Compound; Space group; Case; Method; Remark; Ionization potential [eV]
MgMn₂Se₃(103) surface; Immm, no. 71; outermost layer MgMn₂Se₃, subsurface MgMn₂Se₃, from the bulk band edges; r2SCAN; -; 4.75
wollastonite-2M (monocalcium silicate); -; (001) surface, outermost layer O, subsurface Ca and SiO, from the bulk band edges; HSE06; -; 7.35
Cu₂MgGeTe₄(110) surface; I-42m, no. 121; outermost layer MgGeTe₂, subsurface Te, from the bulk band edges; r2SCAN+rVV10; -; 5.20
Ca₃MgO₄(010) surface; Pmmm, no. 47; outermost layer CaMgO₂, subsurface Ca₂O₂, from the bulk band edges; HSE06; -; 5.61
tribarium diphosphide(001) surface; I-42d, no. 122; outermost layer 2 Ba, subsurface 2 P, from the bulk band edges; HSE06; -; 2.97
α-CsHF2; I4/mcm; (101) surface, ending in half a plane of Cs over F, from the bulk band edges; HSE06; -; 8.21
BaPr₂MnS₅(101) surface; I4/mcm, no. 140; outermost layer Pr, subsurface S, from the bulk band edges; r2SCAN; 4f levels left out; 4.17
CuAuGa2O4; P-6m2; (10-10) surface, ending in AuO2 over 2 Ga, from the bulk band edges; HSE06; -; 5.57